First-principles data

BEEF-vdW predicts that β-HfB₂O₅ (compare: mixture) has a DFT formation energy E_form (BEEF-vdW) of -2.769 eV/atom, a standard deviation σ_BEEF of the formation energy E_f of 0.254 eV/atom, an ensemble uncertainty of the reaction energy for formation from the competing phases of 37 meV per atom and a fraction of the ensemble in which it is lower in energy than the mixture of competing phases of 31 %. HSE06 hybrid DFT gives LaWO4Cl (Pnma) a calculated VBM–CBM gap of 4.7 eV. strained cells' levels (r²SCAN, without spin-orbit coupling) gives ullmannite-type IrBiSe a deformation potential constant E_1 for electrons of 4.4 eV. r2SCAN meta-GGA predicts that tetragonal AlZn₂CuS₄ (No. 82) has a net magnetic moment μ of 0.0 μB/atom. r2SCAN meta-GGA gives orthorhombic AlFe₂Ho (No. 51) (remark: 4f moments left out; the magnetic order is undecided) a site magnetic moment (max.) of 2.47 μ_B, a μ_0M_s of 0.72 T, an abs((N_↑ − N_↓)/(N_↑ + N_↓)) at E_F of 11 % and an E(lowest non-FM order) − E(FM) of 3 meV per magnetic atom. r²SCAN+rVV10 gives the (110) surface of Cu2MgSiTe3S (Cm) a specific surface energy of 0.5 J m⁻². anisotropic Eliashberg theory in PBEsol gives orthorhombic Ti₃MgN₄ (No. 65) a superconducting transition temperature from anisotropic Eliashberg theory of 3.7 K. r2SCAN meta-GGA gives trigonal HgP₂ (No. 164) an electron-phonon coupling strength calculated with r2SCAN for 0.1 added electrons per atom of 1.03, a logarithmic average phonon frequency ω_log at a doping of 0.1 electrons per atom in r2SCAN of 11.8 meV, a T_c (anisotropic, r2SCAN, 0.1 e⁻/atom doping) of 13.9 K and a T_c at 0.1 e/atom electron doping (r2SCAN) of 10.4 K. r2SCAN meta-GGA gives orthorhombic SnZnAsP (001) (No. 24) an ionization energy of 5.4 eV. r2SCAN meta-GGA gives hexagonal Ti₄InN₃ (101̄2) (No. 194) a vacuum work function of 3.3 eV. r²SCAN+rVV10 gives tetragonal Cu₃SiTe₄ (No. 121) a spectral bandwidth of optical hyperbolicity of 0.00 eV, a C*_ab of 8, a CIE 1976 lightness (L*) of 58, an a* (CIE 1976 L*a*b*) of 3, a b* value of -7 and a minimum principal-axis plasma energy ħω_p,min of 3.15 eV. r2SCAN meta-GGA predicts that monoclinic HgTeO₄ (No. 15) has a shear modulus of elasticity of 26 GPa and a Young modulus of 64 GPa. r2SCAN meta-GGA gives hcp gadolinium metal (101̄1) a specific surface energy of 0.9 J m⁻². r2SCAN meta-GGA predicts that cubic NiNb₃ (321) (No. 223) (no spin) has a vacuum work function of 3.8 eV. r2SCAN meta-GGA gives trigonal ZrSc₂C₂ (No. 164) a density of 4.26 g/cc, an E_coh of 6.56 eV/atom and a density of states at the Fermi level of 0.253 per eV per atom. DD-RSH-CAM with spin-orbit coupling gives rhombohedral Lu₄Ba₃O₉ (No. 146) a calculated DD-RSH-CAM minimum direct gap minus fundamental gap of 0.00 eV.